Calculated properties

zinc-blende GaAs [F$\bar{4}$3m], pair made of a Ga vacancy defect and a H interstitial defect, charge -1, spin 1/2, about Cs symmetry, nucleus: As with 4 Ga at 2.45 to 2.49 Å, 4.16 Å from the atom with the most spin, mean of 2 alike by r²SCAN on HSE06 geometries (remark: probably depends on the cell's size) → ⁷⁵As NQCC 13.6 MHz, net spin within the atom's Voronoi cell 0.040 electrons